Calculated properties

monoclinic MgY5S6 in C2/m by r2SCAN (remark: metallic, and in good metals electrons carry most of the heat) -> Pugh ratio (K/G) 1.90, longitudinal wave velocity 6.03 km s⁻¹, transverse sound velocity 3.35 km s⁻¹, average sound velocity 3.74 km s⁻¹, Debye temp. 406 K, minimum lattice thermal conductivity 0.94 W/(m K)